{"compound": "4H-SiC", "system": "calcium incorporated on the carbon sublattice, on the 2b site with 4 Si neighbours at a mean 1.88 Å", "method": "HSE06", "nearest-neighbor Ca-Si distance (charge state +1) [angstrom]": 2.41, "distance of the Ca atom from the lattice site, charge +1 [angstrom]": 0.95, "nearest-neighbor Ca-C distance (charge state 0) [angstrom]": 2.21, "distance of the Ca atom from the lattice site, charge 0 [angstrom]": 1.50, "nearest-neighbor Ca-C distance (charge state -1) [angstrom]": 2.40, "distance of the Ca atom from the lattice site, charge -1 [angstrom]": 0.88}
{"compound": "GeSi3", "space_group": "P-4m2", "system": "Ca on Ge's site, an ordered alloy", "method": "r2SCAN", "remark": "this charge state isn't settled", "nearest-neighbor Ca-Si distance (charge state +1) [angstrom]": 2.84, "distance of the Ca atom from the lattice site, charge +1 [angstrom]": 1.05, "nearest-neighbor Ca-Si distance (charge state -1) [angstrom]": 2.84, "distance of the Ca atom from the lattice site, charge -1 [angstrom]": 1.01, "nearest-neighbor Ca-Si distance (charge state -2) [angstrom]": 2.83, "distance of the Ca atom from the lattice site, charge -2 [angstrom]": 1.02}